Simulation summary

SnAu4Sb3 (space group Pm-3m, cubic) by r²SCAN -> Sn-site V_zz 0.00 ×10²¹ V/m²
Mn2NaAsO6 (space group R3, rhombohedral) by r²SCAN+U -> Na-site V_zz 0.31 ×10²¹ V/m², asymmetry parameter η of the Na EFG tensor 0.00, absolute value of eQV_zz/h at the sodium nucleus 0.782 MHz, max. NQR freq. (Na) 0.391 MHz, As-site V_zz 0.47 ×10²¹ V/m², asymmetry parameter η of the As EFG tensor 0.00